First-principles data

Zr₆SnBi (Amm2, No. 38) / DFT-r2SCAN / reflectance (450 nm) 48 % / reflectance (550 nm) 53 % / reflectance (633 nm) 55 % / reflectance (650 nm) 55 %
BaCuAl (P2₁3, No. 198) / DFT-r2SCAN / reflectance (450 nm) 52 % / reflectance (550 nm) 60 % / reflectance (633 nm) 60 % / reflectance (650 nm) 61 %
BaAg₃Zn₂ (Cmcm, No. 63) / DFT-r2SCAN / reflectance (450 nm) 63 % / reflectance (550 nm) 69 % / reflectance (633 nm) 70 % / reflectance (650 nm) 71 %
Ca₂CrH₆ (Fm3̄m, No. 225) / DFT-r2SCAN / reflectance (450 nm) 16 % / reflectance (550 nm) 14 % / reflectance (633 nm) 14 % / reflectance (650 nm) 14 %
Ti₂TaGe (P4/mmm, No. 123) / DFT-r2SCAN / reflectance (450 nm) 51 % / reflectance (550 nm) 52 % / reflectance (633 nm) 54 % / reflectance (650 nm) 55 %
BaCuZnP₂ (C2/m, No. 12) / DFT-r2SCAN / reflectance (450 nm) 33 % / reflectance (550 nm) 30 % / reflectance (633 nm) 30 % / reflectance (650 nm) 30 %
HfTi₂Ag (P4/mmm, No. 123) / DFT-r2SCAN / reflectance (450 nm) 53 % / reflectance (550 nm) 60 % / reflectance (633 nm) 64 % / reflectance (650 nm) 65 %
V₃Pd₂ (I4/mmm, No. 139) / DFT-r2SCAN / reflectance (450 nm) 59 % / reflectance (550 nm) 64 % / reflectance (633 nm) 62 % / reflectance (650 nm) 62 %
V₄W₃Cr₂ (C2/m, No. 12) / DFT-r2SCAN / reflectance (450 nm) 58 % / reflectance (550 nm) 58 % / reflectance (633 nm) 58 % / reflectance (650 nm) 58 %
Ta2VAu2 (I4/mmm) / DFT-r2SCAN / reflectance (450 nm) 55 % / reflectance (550 nm) 52 % / reflectance (633 nm) 51 % / reflectance (650 nm) 51 %
Ta₃Nb₄Mo₂ (C2/m, No. 12) / DFT-r2SCAN / reflectance (450 nm) 55 % / reflectance (550 nm) 55 % / reflectance (633 nm) 57 % / reflectance (650 nm) 57 %
Pd₅Sb₂ (P6₃cm, No. 185) / DFT-r2SCAN / reflectance (450 nm) 48 % / reflectance (550 nm) 54 % / reflectance (633 nm) 59 % / reflectance (650 nm) 60 %
LiB₁₅ (Imma, No. 74) / DFT-r2SCAN / reflectance (450 nm) 30 % / reflectance (550 nm) 29 % / reflectance (633 nm) 30 % / reflectance (650 nm) 30 %
DyRhZn (Pnma) / DFT-r2SCAN / reflectance (450 nm) 54 % / reflectance (550 nm) 56 % / reflectance (633 nm) 56 % / reflectance (650 nm) 57 %
Pd₆AuH₃ (P1, No. 1) / DFT-r2SCAN / reflectance (450 nm) 56 % / reflectance (550 nm) 61 % / reflectance (633 nm) 63 % / reflectance (650 nm) 63 %
CrNi₂Ir (I4̄m2, No. 119) / DFT-r2SCAN / reflectance (450 nm) 61 % / reflectance (550 nm) 65 % / reflectance (633 nm) 65 % / reflectance (650 nm) 65 %